| Formula | Symmetry | Functional | B_0 [GPa] |
|---|---|---|---|
| NiPr₂BaO₅ | Immm, #71 | r²SCAN | 129 |